Relaxed structures from a DFT study of the etch step (*Si)2(*SiH)Si• + BCl3(g) → (*Si)2(*SiH)SiCl + BCl2(g) (the dangling bond taking Cl from BCl3) on Si(100)-(2×1), with one H on each dimer atom

They can include metastable forms, forms that only their symmetry keeps from distorting, and reference structures, such as a clean host or a free molecule. Many lattices were held, and may come from another functional. Learned potentials proposed many of the starting structures, and made any amorphous part.

A slab (1 B, 3 Cl, 23 H and 56 Si atoms, net moment 1 μB), relaxed in r2SCAN+rVV10 with the first 32 atoms held:
83
Lattice="10.8715 0 0 0 10.8715 0 0 0 27.5" pbc="T T F"
H 0.806 0.806 6.005
H 6.239 0.804 6
H 1.912 1.912 6.005
H 7.35 1.914 6
H 3.524 3.524 6.005
H 8.957 3.522 6
H 4.63 4.63 6.005
H 10.068 4.632 6
H 0.804 6.239 6
H 6.242 6.242 6.005
H 7.348 7.348 6.005
H 1.914 7.35 6
H 3.522 8.957 6
H 8.959 8.959 6.005
H 4.632 10.068 6
H 10.066 10.066 6.005
Si 0 0 6.928
Si 5.436 0 6.928
Si 2.718 2.718 6.928
Si 8.154 2.718 6.928
Si 0 5.436 6.928
Si 5.436 5.436 6.928
Si 2.718 8.154 6.928
Si 8.154 8.154 6.928
Si 4.077 1.359 8.287
Si 9.513 1.359 8.287
Si 1.359 4.077 8.287
Si 6.795 4.077 8.287
Si 4.077 6.795 8.287
Si 9.513 6.795 8.287
Si 1.359 9.513 8.287
Si 6.795 9.513 8.287
Si 8.13 0.023 9.641
Si 5.456 2.698 9.642
Si 10.852 2.743 9.64
Si 8.174 5.414 9.642
Si 2.694 5.459 9.645
Si 0.028 8.126 9.64
Si 5.411 8.176 9.641
Si 2.742 10.847 9.641
Si 1.36 1.359 10.913
Si 4.074 4.079 10.921
Si 6.791 6.796 10.918
Si 9.517 9.507 10.904
Si 6.791 1.36 11.076
Si 9.521 4.084 11.074
Si 1.362 6.794 11.088
Si 4.071 9.505 11.079
Si 2.726 2.711 12.237
Si 5.432 5.434 12.244
Si 8.164 8.148 12.221
Si 0.003 10.864 12.216
Si 8.164 2.723 12.458
Si 0 5.443 12.491
Si 2.711 8.155 12.495
Si 5.431 10.863 12.468
Si 9.587 1.281 13.686
Si 4.003 1.413 13.723
Si 1.413 3.982 13.727
Si 6.748 4.156 13.707
Si 9.438 6.879 13.736
Si 6.872 9.433 13.69
Si 1.275 9.596 13.728
Si 4.152 6.737 13.755
Si 0.481 2.193 14.941
Si 4.997 3.176 14.915
Si 3.28 4.85 14.853
Si 5.964 7.663 14.944
Si 10.341 8.693 14.941
Si 8.639 10.385 14.908
Si 2.203 0.508 14.954
Si 7.65 5.944 14.951
H 2.58 0.12 16.343
H 0.032 2.568 16.308
H 5.353 2.847 16.321
H 8.021 5.557 16.342
H 5.617 8.108 16.32
H 8.255 10.773 16.296
H 10.674 8.376 16.355
Cl 1.257 6.044 16.975
B 2.764 5.069 17.112
Cl 2.571 3.369 17.652
Cl 4.222 5.918 17.718

A slab (1 B, 3 Cl, 23 H and 56 Si atoms, net moment 1 μB), relaxed in r2SCAN+rVV10 with the first 32 atoms held:
83
Lattice="10.8715 0 0 0 10.8715 0 0 0 27.5" pbc="T T F"
H 0.806 0.806 6.005
H 6.239 0.804 6
H 1.912 1.912 6.005
H 7.35 1.914 6
H 3.524 3.524 6.005
H 8.957 3.522 6
H 4.63 4.63 6.005
H 10.068 4.632 6
H 0.804 6.239 6
H 6.242 6.242 6.005
H 7.348 7.348 6.005
H 1.914 7.35 6
H 3.522 8.957 6
H 8.959 8.959 6.005
H 4.632 10.068 6
H 10.066 10.066 6.005
Si 0 0 6.928
Si 5.436 0 6.928
Si 2.718 2.718 6.928
Si 8.154 2.718 6.928
Si 0 5.436 6.928
Si 5.436 5.436 6.928
Si 2.718 8.154 6.928
Si 8.154 8.154 6.928
Si 4.077 1.359 8.287
Si 9.513 1.359 8.287
Si 1.359 4.077 8.287
Si 6.795 4.077 8.287
Si 4.077 6.795 8.287
Si 9.513 6.795 8.287
Si 1.359 9.513 8.287
Si 6.795 9.513 8.287
Si 8.129 0.023 9.643
Si 5.459 2.693 9.641
Si 10.848 2.742 9.643
Si 8.178 5.412 9.639
Si 2.694 5.459 9.642
Si 0.022 8.13 9.64
Si 5.412 8.178 9.643
Si 2.74 10.852 9.641
Si 1.36 1.362 10.918
Si 4.077 4.076 10.912
Si 6.799 6.795 10.911
Si 9.512 9.511 10.913
Si 6.793 1.359 11.084
Si 9.509 4.077 11.081
Si 1.357 6.796 11.08
Si 4.076 9.518 11.079
Si 2.722 2.722 12.235
Si 5.443 5.43 12.22
Si 8.154 8.153 12.23
Si 0 10.868 12.226
Si 5.434 0.001 12.487
Si 8.152 2.716 12.484
Si 10.863 5.441 12.48
Si 2.713 8.163 12.474
Si 9.592 1.278 13.715
Si 3.998 1.437 13.732
Si 1.418 4 13.719
Si 6.716 4.152 13.726
Si 4.163 6.73 13.691
Si 9.432 6.873 13.727
Si 6.872 9.433 13.724
Si 1.28 9.592 13.724
Si 2.205 0.509 14.949
Si 0.499 2.209 14.943
Si 3.228 4.94 14.891
Si 7.643 5.941 14.946
Si 5.939 7.643 14.941
Si 10.367 8.658 14.947
Si 8.664 10.363 14.94
Si 4.926 3.227 14.95
H 2.58 0.119 16.338
H 0.095 2.599 16.32
H 8.016 5.56 16.339
H 5.546 8.021 16.328
H 10.745 8.281 16.34
H 8.285 10.746 16.33
H 5.271 2.885 16.361
Cl 2.71 5.593 16.811
Cl 2.115 2.399 18.618
Cl 10.621 4.342 18.693
B 1.404 3.934 18.964

A slab (1 B, 3 Cl, 23 H and 56 Si atoms, net moment 1 μB), relaxed in r2SCAN+rVV10 with the first 32 atoms held:
83
Lattice="10.8715 0 0 0 10.8715 0 0 0 27.5" pbc="T T F"
H 0.806 0.806 6.005
H 6.239 0.804 6
H 1.912 1.912 6.005
H 7.35 1.914 6
H 3.524 3.524 6.005
H 8.957 3.522 6
H 4.63 4.63 6.005
H 10.068 4.632 6
H 0.804 6.239 6
H 6.242 6.242 6.005
H 7.348 7.348 6.005
H 1.914 7.35 6
H 3.522 8.957 6
H 8.959 8.959 6.005
H 4.632 10.068 6
H 10.066 10.066 6.005
Si 0 0 6.928
Si 5.436 0 6.928
Si 2.718 2.718 6.928
Si 8.154 2.718 6.928
Si 0 5.436 6.928
Si 5.436 5.436 6.928
Si 2.718 8.154 6.928
Si 8.154 8.154 6.928
Si 4.077 1.359 8.287
Si 9.513 1.359 8.287
Si 1.359 4.077 8.287
Si 6.795 4.077 8.287
Si 4.077 6.795 8.287
Si 9.513 6.795 8.287
Si 1.359 9.513 8.287
Si 6.795 9.513 8.287
Si 8.13 0.023 9.642
Si 5.456 2.697 9.642
Si 10.852 2.743 9.641
Si 8.175 5.413 9.642
Si 2.694 5.46 9.645
Si 0.027 8.126 9.639
Si 5.412 8.175 9.642
Si 2.743 10.848 9.642
Si 1.358 1.359 10.915
Si 4.074 4.079 10.921
Si 6.792 6.795 10.917
Si 9.516 9.506 10.904
Si 6.791 1.361 11.076
Si 9.521 4.083 11.076
Si 1.36 6.795 11.088
Si 4.07 9.504 11.079
Si 2.725 2.713 12.24
Si 5.433 5.432 12.242
Si 8.164 8.148 12.221
Si 0.003 10.861 12.217
Si 8.164 2.722 12.46
Si 10.869 5.446 12.491
Si 2.709 8.154 12.495
Si 5.43 10.861 12.466
Si 9.586 1.278 13.685
Si 4.001 1.409 13.722
Si 1.41 3.987 13.733
Si 6.745 4.154 13.71
Si 4.15 6.732 13.747
Si 9.434 6.879 13.739
Si 6.869 9.431 13.689
Si 1.274 9.595 13.732
Si 0.477 2.192 14.939
Si 4.994 3.168 14.915
Si 3.283 4.849 14.852
Si 5.955 7.663 14.939
Si 10.338 8.692 14.944
Si 8.637 10.384 14.909
Si 2.201 0.509 14.955
Si 7.644 5.946 14.952
H 2.578 0.127 16.345
H 0.021 2.565 16.304
H 5.341 2.84 16.324
H 8.014 5.563 16.345
H 5.598 8.111 16.311
H 8.251 10.774 16.297
H 10.674 8.372 16.357
Cl 1.44 6.2 17.007
B 2.856 5.092 17.123
Cl 2.52 3.419 17.674
Cl 4.394 5.808 17.7

A slab (1 B, 3 Cl, 23 H and 56 Si atoms, net moment 1 μB), relaxed in r2SCAN+rVV10 with the first 32 atoms held:
83
Lattice="10.8715 0 0 0 10.8715 0 0 0 27.5" pbc="T T F"
H 0.806 0.806 6.005
H 6.239 0.804 6
H 1.912 1.912 6.005
H 7.35 1.914 6
H 3.524 3.524 6.005
H 8.957 3.522 6
H 4.63 4.63 6.005
H 10.068 4.632 6
H 0.804 6.239 6
H 6.242 6.242 6.005
H 7.348 7.348 6.005
H 1.914 7.35 6
H 3.522 8.957 6
H 8.959 8.959 6.005
H 4.632 10.068 6
H 10.066 10.066 6.005
Si 0 0 6.928
Si 5.436 0 6.928
Si 2.718 2.718 6.928
Si 8.154 2.718 6.928
Si 0 5.436 6.928
Si 5.436 5.436 6.928
Si 2.718 8.154 6.928
Si 8.154 8.154 6.928
Si 4.077 1.359 8.287
Si 9.513 1.359 8.287
Si 1.359 4.077 8.287
Si 6.795 4.077 8.287
Si 4.077 6.795 8.287
Si 9.513 6.795 8.287
Si 1.359 9.513 8.287
Si 6.795 9.513 8.287
Si 8.129 0.024 9.642
Si 5.455 2.698 9.643
Si 10.85 2.742 9.641
Si 8.178 5.413 9.64
Si 2.694 5.459 9.643
Si 0.023 8.128 9.64
Si 5.414 8.175 9.642
Si 2.743 10.848 9.64
Si 1.361 1.359 10.911
Si 4.072 4.079 10.92
Si 6.798 6.794 10.915
Si 9.51 9.508 10.909
Si 6.791 1.361 11.08
Si 9.514 4.079 11.079
Si 1.357 6.795 11.082
Si 4.077 9.512 11.078
Si 2.716 2.719 12.236
Si 5.436 5.435 12.231
Si 8.156 8.152 12.231
Si 0 10.867 12.214
Si 8.152 2.723 12.474
Si 10.867 5.441 12.486
Si 2.714 8.157 12.478
Si 5.434 10.87 12.48
Si 9.585 1.278 13.696
Si 4 1.433 13.722
Si 1.426 4.007 13.727
Si 6.722 4.156 13.72
Si 4.152 6.73 13.717
Si 9.434 6.873 13.733
Si 6.871 9.437 13.718
Si 1.279 9.594 13.714
Si 2.207 0.507 14.937
Si 0.498 2.199 14.915
Si 4.935 3.222 14.935
Si 3.245 4.918 14.888
Si 7.641 5.944 14.946
Si 5.942 7.65 14.939
Si 10.36 8.675 14.935
Si 8.658 10.374 14.929
H 2.571 0.131 16.335
H 0.075 2.541 16.304
H 5.308 2.85 16.331
H 8.005 5.565 16.342
H 5.563 8.029 16.332
H 10.739 8.327 16.335
H 8.288 10.763 16.322
Cl 0.293 5.57 17.346
B 0.593 4.123 18.269
Cl 2.207 3.476 18.371
Cl 10.157 3.357 19.122
